SrNiTeO6 (No. 149), at 600 K; r2SCAN+U; median speed (heat carriers along the worst direction) 2.0 km/s; median lifetime (heat carriers along the worst direction) 6.4 ps